{"compound": "InGaZnO4 (amorphous)", "system": "Ga atom (bonded to 5 O; 2.80 Å from the defect) at interstitial H (charge -1; as a hydroxyl; nearest metals In at 2.6 Å, Zn at 2.6 Å, Ga at 2.7 Å, Ga at 2.8 Å and In at 3.0 Å)", "method": "DFT (r2SCAN)", "remark": "not checked against measurements; a learned potential made the glass; metals trap two of the electrons, and in HSE06 such forms are almost never as stable as charge +1; includes a lasting rearrangement of the glass; without the cell's charged background, about 0.2 eV higher per unit of positive charge; with the core hole its sign may differ", "initial-state contribution to the Ga 1s binding energy shift from the average over Ga atoms in the defect-free film [eV]": 0.27, "initial-state ΔBE(Ga 1s) vs. the same atom without the defect [eV]": 0.07}